| formula | space group | theory | result |
|---|---|---|---|
| Cs₃NbO₄ | I4̄3m | DFT (PBEsol) | average volume per atom 24.7 Å³ per atom |
| TlICl | C2/c | r²SCAN+rVV10 | E_f -0.74 eV/atom |
| SnSeS | P2₁/m | hybrid DFT (HSE06) | theoretical E_g (direct) 1.69 eV |
| Na₃Ag₃P₂ | R3̄m | r²SCAN+rVV10 | max(⟨m_e*⟩, ⟨m_h*⟩) 0.54 mₑ; contrast between the preferred directions of electrons and holes 2.8 |